Simulation summary

We ran HSE06@PBE on SnGeSe2 (space group P21/m) and found that its calculated smallest direct gap is 1.263 eV.
Experiment gives bulk MgO (rock salt, Fm-3m) a band gap of 7.7 eV. When the (10-10) face of h-BN-type MgO (film thickness 12.1 Å) is calculated with HSE06@PBE, the calculated smallest direct gap is 4.663 eV.